{"formula": "tetragonal CuIn2PS2", "sg": "I-4m2", "xc": "PBEsol", "formation energy from the elements [eV atom⁻¹]": -0.41}
{"formula": "MnFePtCo", "sg": "Pmmm", "xc": "PBE", "ρ [g/cc]": 11.34, "mean nearest-neighbour (NN) spacing [Å]": 2.590, "unit-cell edge length a [Å]": 3.216, "b [Å]": 4.059, "c-axis length [Å]": 4.092, "mean distance between the cobalt site and the 12 closest atoms [Å]": 2.691}
{"formula": "monoclinic Ge5HfN8", "sg": "Pm", "xc": "PET-MAD-S 1.6 (machine-learned potential)", "compression modulus [GPa]": 165}
{"formula": "hexagonal KMo3Se3", "sg": "P6_3/m", "xc": "LDA", "V/N [Å³ per atom]": 21.3}
{"formula": "monoclinic ordered In0.5Ga0.25Al0.25N", "sg": "Cm", "xc": "GW (G0W0 from PBE)", "calculated E_g^dir [eV]": 1.433}
{"formula": "monoclinic NaMnNiF6", "sg": "C2/c", "xc": "r2SCAN", "net magnetic moment μ [μB per atom]": 0.67}
{"formula": "rhombohedral CoNi2WO6", "sg": "R3", "case": "under an applied pressure of 6 GPa", "xc": "PBE", "V/N [Å³ per atom]": 10.1}
{"formula": "PbBi2Te4", "case": "2D sheet", "xc": "PBEsol", "unit-cell edge length a [Å]": 4.402, "mean nearest-neighbour (NN) spacing [Å]": 3.112, "distance between the outermost atomic planes [Å]": 11.26}
{"formula": "orthorhombic ordered Ta0.75Nb0.25C", "sg": "Cmmm", "case": "(001) biaxial strain, ε = +3%", "xc": "PBEsol", "near-Fermi-level density of states (DOS, window half-width ≈ 0.2 eV) [states/eV per atom]": 0.343, "strain energy [meV/atom]": 38.25, "mean in-plane stress σ_∥ (positive = tensile) [GPa]": 18.28}
{"formula": "trigonal Ta3Mo2CrN6", "sg": "P3m1", "case": "(0001) biaxial strain, ε = -0.5%", "xc": "MACE-MPA-0 (machine-learned potential)", "V/N [Å³ per atom]": 10.2}
{"formula": "rhombohedral ZnSiN2", "sg": "R3m", "xc": "MACE-MPA-0 (machine-learned potential)", "remark": "without LO-TO splitting", "highest Γ-point phonon frequency [cm-1]": 967}
{"formula": "cubic Sr2ZnMoO6", "case": "under an applied pressure of 2.5 GPa", "xc": "PBE", "remark": "without LO-TO splitting", "highest Γ-point phonon frequency [cm-1]": 816}
{"formula": "monoclinic ordered In0.25Al0.75N", "sg": "Cm", "case": "under uniaxial strain of +1.5% in the [010] direction", "xc": "r2SCAN", "V/N [Å³ per atom]": 11.7}
{"formula": "monoclinic Ag3Cu3Sn2", "sg": "Pm", "case": "under uniaxial strain of -1% in the [001] direction", "xc": "PBE", "largest Ag–ligand distance in the first coordination shell [Å]": 3.125, "⟨ε_⊥⟩ [%]": 0.355}
{"formula": "PbCdS2", "sg": "P-6m2", "xc": "rVV10", "calculated energy band gap [eV]": 0.00}
{"formula": "orthorhombic ordered Si0.125Ge0.875", "sg": "Pmm2", "case": "(001) biaxial strain, ε = +1%", "xc": "GFN1-xTB (tight binding)", "strain energy [meV/atom]": 1.711, "mean in-plane stress σ_∥ (positive = tensile) [GPa]": 1.204}
{"formula": "TiMoS3", "sg": "P21/m", "case": "-1.5% biaxial strain in the (001) plane", "xc": "r2SCAN", "unit-cell edge length a [Å]": 6.045, "b [Å]": 3.236, "c-axis length [Å]": 8.805, "ρ [g/cc]": 4.796, "mean nearest-neighbour (NN) spacing [Å]": 2.385, "distance from molybdenum to the closest atom in its first coordination shell [Å]": 2.339}
{"formula": "monoclinic Cr3Se4", "sg": "C2/m", "case": "FM state", "xc": "PBEsol", "net magnetic moment μ [μB per atom]": 1.36}
{"formula": "tetragonal ZrO2", "xc": "HSE06@PBE", "calculated energy band gap [eV]": 6.06, "measured": "band gap = 5.8 eV (tetragonal)"}
{"formula": "trigonal Mo2Rh3", "sg": "P-3m1", "case": "under an applied pressure of 20 GPa", "xc": "PBEsol", "calculated energy band gap [eV]": 0.00}
{"formula": "orthorhombic TiWAs2", "sg": "Imm2", "case": "(010) biaxial strain, ε = -1%", "xc": "optB88-vdW", "calculated energy band gap [eV]": 0.00}
{"formula": "xenotime-type ScPO4", "case": "(001) biaxial strain, ε = +1%", "xc": "PBEsol", "static k value": 11.5}
{"formula": "rock-salt YN", "sg": "Fm-3m", "case": "under uniaxial strain of +1.6% in the [110] direction", "xc": "PBE", "strain energy [meV/atom]": 3.168, "σ (uniaxial, tension positive) [GPa]": 4.543}
{"formula": "trigonal TiSiC2", "sg": "P3m1", "case": "under an applied pressure of 3 GPa", "xc": "LDA", "remark": "doubtful", "directionally averaged hole effective mass (harmonic mean) [m_0]": 0.706}
{"formula": "trigonal In2AlAs2Sb", "sg": "P3m1", "xc": "PBEsol", "formation energy from the elements [eV atom⁻¹]": -0.15}
{"formula": "hexagonal LiBr", "sg": "P6_3/mmc", "case": "(10-10) biaxial strain, ε = -1%", "xc": "PBE0", "calculated energy band gap [eV]": 6.80, "measured": "unstrained LiBr (NaCl structure, Fm-3m): band gap = 7.95 eV"}
{"formula": "rhombohedral Fe2Ni3", "sg": "R-3m", "xc": "EAM (force field)", "G_VRH [GPa]": 73.19, "isotropic Young's modulus in the Voigt–Reuss–Hill (VRH) scheme [GPa]": 194.3, "VRH Poisson's ratio": 0.327, "longitudinal wave velocity of the polycrystalline aggregate [km/s]": 5.700, "isotropic aggregate V_S [km/s]": 2.889, "θ_D from the mean sound velocity [K]": 434.9}
{"formula": "monoclinic SnGe2Se3", "sg": "Cm", "xc": "PET-OMAD-S (machine-learned potential)", "formation energy from the elements [eV atom⁻¹]": -0.30}
{"formula": "tetragonal Ta2WMo2", "sg": "I4mm", "case": "(001) biaxial strain, ε = +0.75%", "xc": "EAM (force field)", "strain energy [meV/atom]": 2.087, "mean in-plane stress σ_∥ (positive = tensile) [GPa]": 2.664}
{"formula": "orthorhombic Ge5C3", "sg": "Pmm2", "xc": "LAK", "remark": "doubtful: it includes the strain energy of another functional's geometry", "formation energy from the elements [eV atom⁻¹]": 0.58}
{"formula": "orthorhombic Mo3SnSe8", "sg": "Pmm2", "xc": "rev-vdW-DF2", "calculated energy band gap [eV]": 0.00}
{"formula": "hexagonal MnS", "sg": "P6_3/mmc", "case": "under +2.25% shear between [1-100] and [0001]", "xc": "WC", "density of states at the Fermi level [states/eV per atom]": 0.096, "maximum spin magnetic moment on a single atom [μB]": 3.674, "strain energy [meV/atom]": 1.115, "shear stress [GPa]": 1.031, "measured": "unstrained MnS (α, Fm-3m): ordered moment = 5 μB (for Mn, 4.2 K)"}